According to PBE, VCr4P3 (I4/mcm) has a V/N of 11.6 Å3/atom.
According to LDA, rhodochrosite (MnCO3) (R-3c) (remark: not the ground state) has a highest spin moment of any atom of 4.810 μB. Experimentally, it has an ordered moment of 5 μB (calcite, for Mn).
At the MACE-MPA-0 (machine-learned potential) level, indium sodium oxide (InNaO) (#111) (remark: without LO-TO splitting) shows a maximum zone-center phonon frequency (no LO-TO splitting) of 435 cm-1.
According to PBE, Ag2LiSbI6 (#83) has a lattice parameter a of 8.308 Å, a cell length c of 5.574 Å, a calculated density of 4.773 g/cm3 and a mean NN distance of 3.004 Å.
According to LDA, cubic K2TeCl6 (Fm-3m) (at 4 GPa) has an electron effective mass m* of 0.39 mₑ.
According to PBEsol, InGaSb2 (P3m1) (-1% uniaxial strain along [11-20]) has a lattice parameter a of 4.454 Å, a cell length c of 7.365 Å, a calculated density of 5.655 g/cm3, a mean NN distance of 2.694 Å, a minimum first-shell distance around Sb of 2.656 Å and a maximum distance from Sb to its first-shell neighbors of 2.821 Å.
According to PBEsol, La2FeCoSi2 (P-4m2) (-0.75% biaxial strain in the (001) plane) (remark: doubtful: the average over energy may be far from the value at the Fermi level itself, and can even change the other way) has an electronic density of states near the Fermi level (within about 0.2 eV) of 0.481 states/eV per atom.
According to LDA, simple cubic Bi (Pm-3m) has an electronic density of states near the Fermi level (within about 0.2 eV) of 0.550 states/eV per atom.
At the r2SCAN+rVV10 level, Al2Ga2GeO8 (#12) shows a calculated band gap Eg of 3.64 eV.
According to HSE06, antiperovskite Rb3AuO (Pm-3m) (remark: doubtful: the step to a band edge, which was taken from another method's bands, may not hold here) has a calculated smallest direct gap of 1.107 eV.
According to rVV10+U, LaBiFe2O6 (R3) (no spin) has an electronic density of states near the Fermi level (within about 0.2 eV) of 0.790 states/eV per atom.
At the SevenNet-l3i5 (machine-learned potential) level, BaCaH4 (Pmn21) shows a bulk modulus of 31 GPa.